Calculated properties

formula	system	theory	remark	change in standard Gibbs free energy at 25 °C [kJ mol⁻¹]
aqueous conversion of [Te(C2H3O2)(OH)3(H2O)] (distorted square pyramidal, singlet, ligand bound by 1 carboxyl O) to [TeO(C2H4O2)(OH)2] (seesaw, singlet, ligand bound by 1 carboxyl O, protonated at carboxyl O)	balanced by liquid water; ligand, in any protonation state: acetate	r2SCAN-D4/SMD//B3LYP-D4 with no outer waters	not checked against measurements	-1.4
aqueous conversion of [Hf(C5H7O2)2(OH)2(H2O)] (capped octahedral, singlet, ligand bound by 4 carbonyl O) to [Hf(C5H7O2)2(OH)2] (octahedral, singlet, ligand bound by 4 carbonyl O)	balanced by liquid water; ligand, in any protonation state: acetylacetonate	ωB97M-V/SMD//B3LYP-D4 with 12 explicit outer waters and a learned potential's vibrations	not checked against measurements; unsure by about 10 kJ/mol	27.0
aqueous conversion of [Fe(C2O4)(OH)(H2O)3]⁻ (octahedral, quintet, ligand bound by 2 carboxyl O) to [Fe(C2O4)(OH)(H2O)2]⁻ (trigonal bipyramidal, quintet, ligand bound by 2 carboxyl O)	balanced by liquid water; ligand, in any protonation state: oxalate	ωB97M-V/SMD//B3LYP-D4 with no outer waters	not checked against measurements	-2.7
aqueous conversion of [NbO(C10H13N2O8)(H2O)] (pentagonal bipyramidal, singlet, ligand bound by 2 amine N and 3 carboxyl O, protonated at carboxyl O) to [Nb(C10H12N2O8)(OH)] (pentagonal bipyramidal, singlet, ligand bound by 2 amine N and 4 carboxyl O)	balanced by liquid water; ligand, in any protonation state: ethylenediaminetetraacetate	ωB97M-V/SMD//B3LYP-D4 with 12 explicit outer waters and a learned potential's vibrations	not checked against measurements; unsure by about 10 kJ/mol	20.0
the aqueous conversion of [Pb(SO4)2(H2O)3]²⁻ (roughly square pyramidal, singlet, ligand bound by 2 sulfuryl O) to [Pb(SO4)2]²⁻ (pyramidal, with the ion at the apex, singlet, ligand bound by 4 sulfuryl O)	balanced by liquid water; ligand, in any protonation state: sulfate	ωB97M-V/SMD//B3LYP-D4 with no outer waters	not checked against measurements	-15.3
aqueous conversion of [Y(SO4)(OH)(H2O)6] (dodecahedral, singlet, ligand bound by 1 sulfuryl O) to [Y(SO4)(OH)(H2O)4] (pentagonal bipyramidal, singlet, ligand bound by 2 sulfuryl O)	balanced by liquid water; ligand, in any protonation state: sulfate	r2SCAN-D4/SMD//B3LYP-D4 with no outer waters	not checked against measurements	3.8
the aqueous conversion of [Hf(C8H4O4)(OH)2(H2O)3] (distorted pentagonal bipyramidal, singlet, ligand bound by 2 carboxyl O) to [Hf(C8H4O4)(OH)2(H2O)2] (octahedral, singlet, ligand bound by 2 carboxyl O)	balanced by liquid water; ligand, in any protonation state: phthalate	ωB97M-V/SMD//B3LYP-D4 with no outer waters	not checked against measurements	-9.0
aqueous conversion of [Ca(SO4)(H2O)7] (square antiprismatic, singlet, ligand bound by 1 sulfuryl O) to [Ca(SO4)(H2O)5] (pentagonal bipyramidal, singlet, ligand bound by 2 sulfuryl O)	balanced by liquid water; ligand, in any protonation state: sulfate	LC-ωPBE-D3(BJ)/SMD//B3LYP-D4 with no outer waters	not checked against measurements	-20.5
aqueous conversion of [NiF4(H2O)2]⁻ (octahedral, doublet) to [NiF4(H2O)]⁻ (trigonal bipyramidal, quartet)	balanced with H2O(l)	r2SCAN-D4/SMD//B3LYP-D4 with no outer waters	not checked against measurements	25.3
the aqueous conversion of [Ce(C6H15NO3)(H2O)5]³⁺ (capped square antiprismatic, doublet, ligand bound by 3 alcohol OH and 1 amine N, protonated at coordinated alcohol O ×3) to [Ce(C6H15NO3)(H2O)4]³⁺ (dodecahedral, doublet, ligand bound by 3 alcohol OH and 1 amine N, protonated at coordinated alcohol O ×3)	balanced by liquid water; ligand, in any protonation state: triethanolamine	LC-ωPBE-D3(BJ)/SMD//B3LYP-D4 with no outer waters	not checked against measurements	-6.1
the aqueous conversion of [Mg(C4H3O6)(H2O)4]⁻ (octahedral, singlet, ligand bound by 1 alcohol O and 1 alcohol OH, protonated at coordinated alcohol O) to [Mg(C4H3O6)(H2O)3]⁻ (octahedral, singlet, ligand bound by 1 alcohol O, 1 alcohol OH and 1 carboxyl O, protonated at coordinated alcohol O)	balanced by liquid water; ligand, in any protonation state: L-tartrate	ωB97M-V/SMD//B3LYP-D4 with 12 explicit outer waters and a learned potential's vibrations	not checked against measurements; unsure by about 10 kJ/mol	7.0
the aqueous conversion of [Fe(C2H4NO2)3] (distorted octahedral, sextet, ligand bound by 3 amine N and 3 carboxyl O) to [Fe(C2H4NO2)3] (octahedral, doublet, ligand bound by 3 amine N and 3 carboxyl O)	ligand, in any protonation state: glycinate	ωB97M-V/SMD//B3LYP-D4 with no outer waters	not checked against measurements	19.8
the aqueous conversion of [Ni(C3H4N2)3(H2O)3]²⁺ (octahedral, triplet, ligand bound by 3 ring N, protonated at ring N ×3) to [Ni(C3H4N2)3(H2O)2]²⁺ (square pyramidal, triplet, ligand bound by 3 ring N, protonated at ring N ×3)	balanced by liquid water; ligand, in any protonation state: imidazole	ωB97M-V/SMD//B3LYP-D4 with no outer waters	not checked against measurements	19.0
the aqueous conversion of [Zr(C2H3O2)(OH)(H2O)5]²⁺ (dodecahedral, singlet, ligand bound by 2 carboxyl O) to [Zr(C2H3O2)(OH)(H2O)6]²⁺ (dodecahedral, singlet, ligand bound by 1 carboxyl O)	balanced by liquid water; ligand, in any protonation state: acetate	LC-ωPBE-D3(BJ)/SMD//B3LYP-D4 with no outer waters	not checked against measurements	22.6
the aqueous conversion of [Sr(C4H5O6)(H2O)7]⁺ (dodecahedral, singlet, ligand bound by 1 carboxyl O, protonated at alcohol O ×2 and carboxyl O) to [Sr(C4H5O6)(H2O)6]⁺ (capped square antiprismatic, singlet, ligand bound by 2 alcohol OH and 1 carboxyl O, protonated at carboxyl O and coordinated alcohol O ×2)	balanced by liquid water; ligand, in any protonation state: L-tartrate	ωB97M-V/SMD//B3LYP-D4 with no outer waters	not checked against measurements	5.5
aqueous conversion of [Cu(C6H5N3)2(H2O)4]²⁺ (octahedral, doublet, ligand bound by 2 ring N, protonated at ring N ×2) to [Cu(C6H5N3)2(H2O)3]²⁺ (square pyramidal, doublet, ligand bound by 2 ring N, protonated at ring N ×2)	balanced by liquid water; ligand, in any protonation state: benzotriazole	ωB97M-V/SMD//B3LYP-D4 with 12 explicit outer waters and a learned potential's vibrations	not checked against measurements; unsure by about 10 kJ/mol	7.0
the aqueous conversion of [TiF2(OH)3(H2O)]²⁻ (octahedral, doublet) to [TiF2(OH)3]²⁻ (trigonal bipyramidal, doublet)	balanced by liquid water	ωB97M-V/SMD//B3LYP-D4 with 12 explicit outer waters and a learned potential's vibrations	not checked against measurements; unsure by about 10 kJ/mol	3.0
aqueous conversion of [La(C6H4O2)2(H2O)5]⁻ (distorted capped square antiprismatic, singlet, ligand bound by 4 phenolic O) to [La(C6H4O2)2(H2O)3]⁻ (capped octahedral, singlet, ligand bound by 4 phenolic O)	balanced by liquid water; ligand, in any protonation state: catecholate	LC-ωPBE-D3(BJ)/SMD//B3LYP-D4 with no outer waters	not checked against measurements	-10.8
aqueous conversion of [In(C2HO4)(H2O)5]²⁺ (octahedral, singlet, ligand bound by 1 carboxyl O, protonated at carboxyl O) to [In(C2HO4)(H2O)4]²⁺ (octahedral, singlet, ligand bound by 2 carboxyl O, protonated at carboxyl O)	balanced by liquid water; ligand, in any protonation state: oxalate	ωB97M-V/SMD//B3LYP-D4 with no outer waters	not checked against measurements	-0.6
aqueous conversion of [Bi(C6H4O2)(OH)(H2O)2] (roughly square pyramidal, singlet, ligand bound by 2 phenolic O) to [Bi(C6H4O2)(OH)] (trigonal pyramidal, singlet, ligand bound by 2 phenolic O)	balanced by liquid water; ligand, in any protonation state: catecholate	PBE0-D3(BJ)/SMD//B3LYP-D4 with no outer waters	not checked against measurements	-6.3
aqueous conversion of [Ga(C7H4O3)(H2O)4]⁺ (octahedral, singlet, ligand bound by 1 carboxyl O and 1 phenolic O) to [Ga(C7H5O3)(OH)(H2O)4]⁺ (octahedral, singlet, ligand bound by 1 carboxyl O, protonated at phenolic O)	balanced by liquid water; ligand, in any protonation state: salicylate	r2SCAN-D4/SMD//B3LYP-D4 with no outer waters	not checked against measurements	18.4
aqueous conversion of [Sn(C3H2O4)2(H2O)2] (octahedral, singlet, ligand bound by 4 carboxyl O) to [Sn(C3H2O4)(C3H3O4)(OH)(H2O)2] (octahedral, singlet, ligand bound by 3 carboxyl O, protonated at carboxyl O)	balanced by liquid water; ligand, in any protonation state: malonate	ωB97M-V/SMD//B3LYP-D4 with 12 explicit outer waters and a learned potential's vibrations	not checked against measurements; unsure by about 10 kJ/mol	4.0
aqueous conversion of [RuO2(C6H6O7)(H2O)] (trigonal bipyramidal, triplet, ligand bound by 1 alcohol O and 1 carboxyl O, protonated at carboxyl O ×2) to [RuO(C6H6O7)(OH)2(H2O)] (octahedral, singlet, ligand bound by 1 alcohol O and 1 carboxyl O, protonated at carboxyl O ×2)	balanced by liquid water; ligand, in any protonation state: citrate	ωB97M-V/SMD//B3LYP-D4 with no outer waters	not checked against measurements	18.6
aqueous conversion of [Ca(C2H7O7P2)(H2O)5]⁺ (distorted pentagonal bipyramidal, singlet, ligand bound by 2 phosphoryl O, protonated at alcohol O and phosphoryl O ×3) to [Ca(C2H7O7P2)(H2O)4]⁺ (octahedral, singlet, ligand bound by 2 phosphoryl O, protonated at alcohol O and phosphoryl O ×3)	balanced by liquid water; ligand, in any protonation state: 1-hydroxyethane-1,1-diphosphonate	r2SCAN-D4/SMD//B3LYP-D4 with no outer waters	not checked against measurements	11.0
aqueous conversion of [Ce(C8H4O4)(H2O)8]⁺ (tricapped trigonal prismatic, doublet, ligand bound by 1 carboxyl O) to [Ce(C8H4O4)(H2O)7]⁺ (square antiprismatic, doublet, ligand bound by 1 carboxyl O)	balanced by liquid water; ligand, in any protonation state: phthalate	LC-ωPBE-D3(BJ)/SMD//B3LYP-D4 with no outer waters	not checked against measurements	-11.2
the aqueous conversion of [In(C2H3O2)3(H2O)3] (octahedral, singlet, ligand bound by 3 carboxyl O) to [In(C2H3O2)3(H2O)2] (pentagonal bipyramidal, singlet, ligand bound by 5 carboxyl O)	balanced by liquid water; ligand, in any protonation state: acetate	r2SCAN-D4/SMD//B3LYP-D4 with no outer waters	not checked against measurements	-0.5
the aqueous conversion of [Cd(C2H8N2)2(H2O)2]²⁺ (distorted octahedral, singlet, ligand bound by 4 amine N) to [Cd(C2H8N2)2(H2O)]²⁺ (trigonal bipyramidal, singlet, ligand bound by 4 amine N)	balanced by liquid water; ligand, in any protonation state: ethylenediamine	LC-ωPBE-D3(BJ)/SMD//B3LYP-D4 with no outer waters	not checked against measurements	-3.1
aqueous conversion of [Ce(C6H6O7)(H2O)6]⁺ (capped square antiprismatic, doublet, ligand bound by 1 alcohol OH and 2 carboxyl O, protonated at carboxyl O and coordinated alcohol O) to [Ce(C6H6O7)(H2O)5]⁺ (dodecahedral, doublet, ligand bound by 1 alcohol OH and 2 carboxyl O, protonated at carboxyl O and coordinated alcohol O)	balanced by liquid water; ligand, in any protonation state: citrate	ωB97M-V/SMD//B3LYP-D4 with no outer waters	not checked against measurements	3.1
aqueous conversion of [TiO(C5H7O2)2(H2O)] (distorted octahedral, singlet, ligand bound by 4 carbonyl O) to [TiO(C5H7O2)2] (square pyramidal, singlet, ligand bound by 4 carbonyl O)	balanced by liquid water; ligand, in any protonation state: acetylacetonate	r2SCAN-D4/SMD//B3LYP-D4 with no outer waters	not checked against measurements	-2.8
aqueous conversion of [WO2(C2H2O3)(OH)2]²⁻ (octahedral, singlet, ligand bound by 1 alcohol O and 1 carboxyl O) to [WO3(C2H2O3)]²⁻ (trigonal bipyramidal, singlet, ligand bound by 1 alcohol O and 1 carboxyl O)	balanced by liquid water; ligand, in any protonation state: glycolate	ωB97M-V/SMD//B3LYP-D4 with 12 explicit outer waters and a learned potential's vibrations	not checked against measurements; unsure by about 10 kJ/mol	13.0
aqueous conversion of [Sb(C3H2O4)(OH)4]⁻ (octahedral, singlet, ligand bound by 2 carboxyl O) to [Sb(C3H3O4)(OH)5]⁻ (octahedral, singlet, ligand bound by 1 carboxyl O, protonated at carboxyl O)	balanced by liquid water; ligand, in any protonation state: malonate	LC-ωPBE-D3(BJ)/SMD//B3LYP-D4 with no outer waters	not checked against measurements	20.2
aqueous conversion of [Cd(C3H2O4)2(H2O)3]²⁻ (octahedral, singlet, ligand bound by 3 carboxyl O) to [Cd(C3H2O4)2(H2O)]²⁻ (square pyramidal, singlet, ligand bound by 4 carboxyl O)	balanced by liquid water; ligand, in any protonation state: malonate	LC-ωPBE-D3(BJ)/SMD//B3LYP-D4 with no outer waters	not checked against measurements	-5.0